Compound & Space group & Case & Functional & Remark & Average electron effective mass [m_e] \\
\hline
Cd₂Pb₈S₅Te₅ & #8 & ε_[100] = +2%, uniaxial & r²SCAN & - & 0.30 \\
RbMgLaMoO6 & F-43m & - & vdW-DF-cx & - & 1.01 \\
Sc₂InAl₂N₅ (scandium indium aluminum nitride) & #12 & (010) plane strained biaxially by +1% & PBEsol & - & 0.56 \\
AlScB₂N₄ & #156 & - & PBEsol & - & 1.66 \\
t-zirconium(IV) oxide & - & ε_[110] = +3%, uniaxial & GLLB-SC & - & 0.96 \\
Zr₅SiN₈ & #166 & at 10 GPa & LDA & - & 0.30 \\
MoSeTe & #187 & (0001) plane strained biaxially by +0.75% & r²SCAN & - & 0.68 \\
rock-salt barium monosulfide & - & - & PBEsol & - & 0.40 \\
Sc₃InN₄ (scandium indium nitride) & #166 & ε_[11̄00] = +3.6%, uniaxial & PBEsol & doubtful & 0.40 \\
MgCdSn₂S₄ (magnesium cadmium tin sulfide) & #38 & - & PBE & doubtful & 1.12 \\
SnMgO₂ (tin magnesium oxide) & #8 & - & rev-vdW-DF2 & - & 0.45 \\
Cd₃SeTe₂ & #44 & (010) plane strained biaxially by -0.75% & r2SCAN+rVV10 & - & 0.09 \\